ZrRuN2 (space group R-3m), (11-20) surface, 5.0 Å film by PBE -> surface formation energy 2.8 J m-2